Compound; System; Functional; Remark; Result
the reaction WF2* → WF* + F* on Si-terminated tetragonal WSi2(112); -; harmonic transition-state theory on RPBE//rev-vdW-DF2; -; "log10 of the forward rate constant in s⁻¹ (200 °C) 11.8; log10 of the forward rate constant in s⁻¹ (300 °C) 11.9; log10 of the forward rate constant in s⁻¹ (400 °C) 11.9; log10 of the backward rate constant in s⁻¹ (300 °C, per site at unit coverages) 0.0"
conversion of adsorbed CH₃CH₂C(C)O and adsorbed oxygen into adsorbed CH₃CHC(C)O and adsorbed OH on Ru(101̄5); -; harmonic transition-state theory on RPBE//rev-vdW-DF2; -; "log10 of the forward rate constant in s⁻¹ (200 °C, per site at unit coverages) 1.1; log10 of the forward rate constant in s⁻¹ (300 °C, per site at unit coverages) 3.2; log10 of the forward rate constant in s⁻¹ (400 °C, per site at unit coverages) 4.7; log10 of the backward rate constant in s⁻¹ (300 °C, per site at unit coverages) 2.5"
reaction Ir(acac)3* → Ir(acac)2* + acac* on Ir(111) precovered with 1.2 acac per nm²; 1.61 nm² cell, acac: acetylacetonate; harmonic transition-state theory on RPBE//rev-vdW-DF2; "the barrier may be far too high, as the path may not begin at the reactant's lowest pose; DFT didn't follow the whole path; may be too fast, as any rise to the separated fragments isn't counted; the reactant is unbound in this method, so this means little"; "log10 of the forward rate constant in s⁻¹ (200 °C) -0.3; log10 of the forward rate constant in s⁻¹ (300 °C) 2.2; log10 of the forward rate constant in s⁻¹ (400 °C) 3.9"
C2 dissociation (C2* → 2 C*) over Rh(111); -; harmonic transition-state theory on optB88-vdW//rev-vdW-DF2; the same calculation in rev-vdW-DF2 missed its lab check on barriers; "log10 of the forward rate constant in s⁻¹ (200 °C) 2.2; log10 of the forward rate constant in s⁻¹ (300 °C) 4.1; log10 of the forward rate constant in s⁻¹ (400 °C) 5.4; log10 of the backward rate constant in s⁻¹ (300 °C, per site at unit coverages) -1.7"
reaction NiCp(NO)* → Ni(cyclo[CCHCHCHCH])(NO)* + H* on Si-terminated NiSi2(111); -; harmonic transition-state theory on r²SCAN+rVV10//rev-vdW-DF2; "the same calculation in rev-vdW-DF2 missed its lab check on barriers; the barrier may be too low, as DFT didn't follow the whole path"; "log10 of the forward rate constant in s⁻¹ (200 °C) -0.4; log10 of the forward rate constant in s⁻¹ (300 °C) 1.9; log10 of the forward rate constant in s⁻¹ (400 °C) 3.5; log10 of the backward rate constant in s⁻¹ (300 °C, per site at unit coverages) -1.6; log10 of the reaction probability per collision from the gas (300 °C) -0.2"
reaction cyclo[CH2CHCHCHCHCH]* → C6H6* + H* on Al-terminated γ-TiAl(110); -; harmonic transition-state theory on r²SCAN+rVV10//rev-vdW-DF2; "the same calculation in rev-vdW-DF2 missed its lab check on barriers; the slab's lower magnetic state isn't used"; "log10 of the forward rate constant in s⁻¹ (200 °C) 6.8; log10 of the forward rate constant in s⁻¹ (300 °C) 8.0; log10 of the forward rate constant in s⁻¹ (400 °C) 8.8; log10 of the backward rate constant in s⁻¹ (300 °C, per site at unit coverages) -1.7"
the reaction SiI2* → SiI* + I* on Si-terminated C49-TiSi2(021) (axes a < c < b); -; harmonic transition-state theory on rev-vdW-DF2; "this method missed its lab check on barriers; an adsorbate has partly split; the saddle has no imaginary mode on a rigid slab"; "log10 of the forward rate constant in s⁻¹ (200 °C) 12.2; log10 of the forward rate constant in s⁻¹ (300 °C) 12.2; log10 of the forward rate constant in s⁻¹ (400 °C) 12.2"
reaction Mo(PhEt)2* → Mo(PhEt)* + PhEt* on Mo(321); PhEt: ethylbenzene; harmonic transition-state theory on RPBE//rev-vdW-DF2; the barrier may be too low, as DFT didn't follow the whole path; "log10 of the forward rate constant in s⁻¹ (200 °C) 9.9; log10 of the forward rate constant in s⁻¹ (300 °C) 10.5; log10 of the forward rate constant in s⁻¹ (400 °C) 10.9; log10 of the backward rate constant in s⁻¹ (300 °C, per site at unit coverages) 10.0; log10 of the reaction probability per collision from the gas (300 °C) 0.0"
Al(N(CH₃)₂)Cl₂(ad) dissociation to AlCl₂(ad) + N(CH₃)₂(ad) over Al₃Ta(110) (Al termination); -; harmonic transition-state theory on optB88-vdW//rev-vdW-DF2; the same calculation in rev-vdW-DF2 missed its lab check on barriers; "log10 of the forward rate constant in s⁻¹ (200 °C) 1.4; log10 of the forward rate constant in s⁻¹ (300 °C) 3.6; log10 of the forward rate constant in s⁻¹ (400 °C) 5.0; log10 of the backward rate constant in s⁻¹ (300 °C, per site at unit coverages) 8.7; log10 of the reaction probability per collision from the gas (300 °C) 0.0"
CHNH(ads) → HCN(ads) + H(ads) on hexagonal MoSi₂(101̄1) (Si termination); -; harmonic transition-state theory on rev-vdW-DF2; this method missed its lab check on barriers; "log10 of the forward rate constant in s⁻¹ (200 °C) 1.3; log10 of the forward rate constant in s⁻¹ (300 °C) 3.4; log10 of the forward rate constant in s⁻¹ (400 °C) 4.9; log10 of the backward rate constant in s⁻¹ (300 °C, per site at unit coverages) 2.7"
*CH₂NH₂ → *CHNH₂ + *H on the Al/Ni-terminated NiAl(110) facet; -; harmonic transition-state theory on r²SCAN+rVV10//rev-vdW-DF2; the same calculation in rev-vdW-DF2 missed its lab check on barriers; "log10 of the forward rate constant in s⁻¹ (200 °C) 6.9; log10 of the forward rate constant in s⁻¹ (300 °C) 7.9; log10 of the forward rate constant in s⁻¹ (400 °C) 8.6; log10 of the backward rate constant in s⁻¹ (300 °C, per site at unit coverages) 8.6"
NH₂_ads + O_ads → NH_ads + OH_ads over IrSi(011) with Si termination (cell axes b < a < c); -; harmonic transition-state theory on r²SCAN+rVV10//rev-vdW-DF2; "the same calculation in rev-vdW-DF2 missed its lab check on barriers; a lower minimum lies just before the saddle"; "log10 of the forward rate constant in s⁻¹ (200 °C, per site at unit coverages) 12.2; log10 of the forward rate constant in s⁻¹ (300 °C, per site at unit coverages) 12.1; log10 of the forward rate constant in s⁻¹ (400 °C, per site at unit coverages) 12.0"
CH₂C* → CH₂* + C* on Si-terminated CoSi₂(111); -; harmonic transition-state theory on optB88-vdW//rev-vdW-DF2; "the same calculation in rev-vdW-DF2 missed its lab check on barriers; the surface itself rearranges"; "log10 of the forward rate constant in s⁻¹ (200 °C) -3.3; log10 of the forward rate constant in s⁻¹ (300 °C) -0.6; log10 of the forward rate constant in s⁻¹ (400 °C) 1.3; log10 of the backward rate constant in s⁻¹ (300 °C, per site at unit coverages) 7.3"
surface decomposition of SiH₂Cl₂* to SiHCl₂* + H* on the Si termination of Mo₃Si(110); -; harmonic transition-state theory on rev-vdW-DF2; this method missed its lab check on barriers; "log10 of the forward rate constant in s⁻¹ (200 °C) 10.9; log10 of the forward rate constant in s⁻¹ (300 °C) 11.4; log10 of the forward rate constant in s⁻¹ (400 °C) 11.7; log10 of the reaction probability per collision from the gas (300 °C) 0.0"
conversion of adsorbed AlCl₃ and adsorbed ScCl₃ into adsorbed AlCl₄ and adsorbed ScCl₂ on Al/Sc-terminated Al₃Sc(111); -; harmonic transition-state theory on optB88-vdW//rev-vdW-DF2; "the same calculation in rev-vdW-DF2 missed its lab check on barriers; only an estimate, as no saddle converged; further bonds break past the saddle"; "log10 of the forward rate constant in s⁻¹ (200 °C, per site at unit coverages) -0.6; log10 of the forward rate constant in s⁻¹ (300 °C, per site at unit coverages) 1.8; log10 of the forward rate constant in s⁻¹ (400 °C, per site at unit coverages) 3.5"
the reaction SiClF2* → SiF2* + Cl* on Ni/Si-terminated NiSi(111); -; harmonic transition-state theory on RPBE//rev-vdW-DF2; -; "log10 of the forward rate constant in s⁻¹ (200 °C) 8.6; log10 of the forward rate constant in s⁻¹ (300 °C) 9.3; log10 of the forward rate constant in s⁻¹ (400 °C) 9.8; log10 of the backward rate constant in s⁻¹ (300 °C, per site at unit coverages) 5.6"
CH₂NH₂* dissociation to CH₂NH* + H* over Si-terminated HfSi(210) (lattice constants b < c < a); -; harmonic transition-state theory on RPBE//rev-vdW-DF2; -; "log10 of the forward rate constant in s⁻¹ (200 °C) 3.9; log10 of the forward rate constant in s⁻¹ (300 °C) 5.5; log10 of the forward rate constant in s⁻¹ (400 °C) 6.6; log10 of the backward rate constant in s⁻¹ (300 °C, per site at unit coverages) 4.5"
CH₃Cl* → CH₃* + Cl* on Ni(111); -; harmonic transition-state theory on rev-vdW-DF2; this method missed its lab check on barriers; "log10 of the forward rate constant in s⁻¹ (200 °C) 8.1; log10 of the forward rate constant in s⁻¹ (300 °C) 9.1; log10 of the forward rate constant in s⁻¹ (400 °C) 9.8; log10 of the backward rate constant in s⁻¹ (300 °C, per site at unit coverages) -3.1; log10 of the reaction probability per collision from the gas (300 °C) -2.0"
elementary step CH₃* + * → CH₂* + H* on θ-CuAl₂(001) with Al termination; -; harmonic transition-state theory on r²SCAN+rVV10//rev-vdW-DF2; the same calculation in rev-vdW-DF2 missed its lab check on barriers; "log10 of the forward rate constant in s⁻¹ (200 °C) -1.6; log10 of the forward rate constant in s⁻¹ (300 °C) 0.7; log10 of the forward rate constant in s⁻¹ (400 °C) 2.4; log10 of the backward rate constant in s⁻¹ (300 °C, per site at unit coverages) -0.4"
the reaction W(CH3)Br* → W(CH3)* + Br* on W(110); -; harmonic transition-state theory on r²SCAN+rVV10//rev-vdW-DF2; the same calculation in rev-vdW-DF2 missed its lab check on barriers; "log10 of the forward rate constant in s⁻¹ (200 °C) 7.3; log10 of the forward rate constant in s⁻¹ (300 °C) 8.2; log10 of the forward rate constant in s⁻¹ (400 °C) 8.9; log10 of the backward rate constant in s⁻¹ (300 °C, per site at unit coverages) 9.3"
OH* dissociation to H* and O* on δ-Ni₂Si(100) with Ni termination (indexed with b < a < c); -; harmonic transition-state theory on rev-vdW-DF2; this method missed its lab check on barriers; "log10 of the forward rate constant in s⁻¹ (200 °C) 2.2; log10 of the forward rate constant in s⁻¹ (300 °C) 4.1; log10 of the forward rate constant in s⁻¹ (400 °C) 5.5; log10 of the backward rate constant in s⁻¹ (300 °C, per site at unit coverages) 4.2"
the reaction HI* → H* + I* on Si-terminated PtSi(011) (axes b < a < c); -; harmonic transition-state theory on RPBE//rev-vdW-DF2; "the saddle is mainly another motion than the bond's breaking; the reactant is unbound in this method, so this means little"; "log10 of the forward rate constant in s⁻¹ (200 °C) 11.2; log10 of the forward rate constant in s⁻¹ (300 °C) 11.3; log10 of the forward rate constant in s⁻¹ (400 °C) 11.3"
surface decomposition of SiCl₂F₂* to SiCl₂F* + F* on the Si termination of TaSi₂(101̄2); -; harmonic transition-state theory on rev-vdW-DF2; "this method missed its lab check on barriers; the saddle is mainly another motion than the bond's breaking"; "log10 of the forward rate constant in s⁻¹ (200 °C) 4.7; log10 of the forward rate constant in s⁻¹ (300 °C) 5.9; log10 of the forward rate constant in s⁻¹ (400 °C) 6.8; log10 of the backward rate constant in s⁻¹ (300 °C, per site at unit coverages) 2.5; log10 of the reaction probability per collision from the gas (300 °C) -7.6"
elementary step cyclo[CH₂CH₂CH₂CH₂CH₂]_ads → cyclo[CH₂CH₂CH₂CH₂CH]_ads + H_ads at the Al-terminated RuAl(100) surface; -; harmonic transition-state theory on rev-vdW-DF2; this method missed its lab check on barriers; "log10 of the forward rate constant in s⁻¹ (200 °C) 0.1; log10 of the forward rate constant in s⁻¹ (300 °C) 2.1; log10 of the forward rate constant in s⁻¹ (400 °C) 3.5; log10 of the backward rate constant in s⁻¹ (300 °C, per site at unit coverages) 2.3; log10 of the reaction probability per collision from the gas (300 °C) -10.1"